Computed values

Within PET-OMat-S (machine-learned potential), ordered GaP0.5As0.25Sb0.25 (P3m1) (uniaxial strain ε = -2% along [1-100]) is found to have an atomic volume of 23.5 A^3/atom. Within rVV10, Ta2Si (P-3m1) is found to have an atomic volume of 18.0 A^3/atom. Ni4Bi3PTe4 (P3m1) was studied in r²SCAN+rVV10, where its atomic volume equals 22.8 A^3/atom. ordered In0.8Ga0.2As (I-4) was studied in DFT-HSE06, where its atomic volume equals 27.2 A^3/atom. Within SevenNet-l3i5 (machine-learned potential), In5As3O3 (Pmm2) is found to have an atomic volume of 26.6 A^3/atom. Within DFT-r2SCAN, ZrTiNiSi3 (Amm2) is found to have an atomic volume of 15.1 A^3/atom. Within DFT-r2SCAN, LaCuSb (P63/mmc) is found to have an atomic volume of 24.8 A^3/atom. Within GFN1-xTB (tight binding), ordered InP0.8Sb0.2 (I-4) is found to have an atomic volume of 27.8 A^3/atom. SrNbIr2Al (I-4m2) was studied in PBEsol+SOC, where its atomic volume equals 19.7 A^3/atom. ZnMoN2 (P63mc) was studied in PET-OMat-S (machine-learned potential), where its atomic volume equals 10.7 A^3/atom. Within DFT-HSE06, Rb2LiLuF6 (Fm-3m) is found to have an atomic volume of 15.7 A^3/atom. ordered MoSi0.5Ge1.5 (C2) was studied in DFT-PBEsol, where its atomic volume equals 14.5 A^3/atom. Within DFT-HSE06, MgRuSn (Pmmm) is found to have an atomic volume of 20.2 A^3/atom. Ce2O2S (P-3m1) was studied in DFT-HSE06, where its atomic volume equals 19.0 A^3/atom. W2VC2Si (Cm) was studied in DFT-PBEsol, where its atomic volume equals 11.3 A^3/atom. Within DFT-PBEsol, Cr2IrAu5 (I4/mmm) is found to have an atomic volume of 15.8 A^3/atom. AgBiSeF2 (Cmcm) was studied in DFT-r2SCAN, where its atomic volume equals 21.7 A^3/atom. BAlAs2 (Pmm2) (+1.5% (001) biaxial strain) was studied in DFT-r2SCAN, where its atomic volume equals 18.3 A^3/atom. Mo3B4 (Immm) was studied in DFT-r2SCAN, where its atomic volume equals 9.6 A^3/atom. SrB2PtO6 (R-3) (+3% biaxial strain in the (11-20) plane) was studied in DFT-PBEsol, where its atomic volume equals 11.8 A^3/atom. ordered Al1.5Ga0.5CO (Fmm2) (uniaxial strain ε = -1.6% along [010]) was studied in DFT-HSE06, where its atomic volume equals 11.3 A^3/atom. Within PET-OMat-S (machine-learned potential), HgZn3SeTe2S (Pm) is found to have an atomic volume of 27.0 A^3/atom. TiNi6In (P4/mmm) was studied in BEEF-vdW, where its atomic volume equals 12.6 A^3/atom. InGaAsP (R3m) was studied in DFT-HSE06, where its atomic volume equals 24.6 A^3/atom.